wurtzite AlN (space group #186), Be_Al-Sc_Al, charge 0, spin 1/2, about C1 symmetry, nucleus: N with 4 Al at 1.89 to 1.90 Å, 2.87 Å from the atom with the most spin | r2SCAN on HSE06 geometries | ¹⁴N nuclear quadrupole coupling constant 0.20 MHz | spin density integrated over the atom's Voronoi cell 0.050 electrons
h-BN (space group #194), Si_B-V_B, at the measured lattice, charge -3, spin 1/2, about C1 symmetry, nucleus: N with 2 B at 1.41 to 1.45 Å and 1 Si at 1.71 Å, 1.71 Å from the atom with the most spin | r2SCAN on HSE06 geometries (remark: the sign means little, as η is near 1) | ¹⁴N nuclear quadrupole coupling constant -0.46 MHz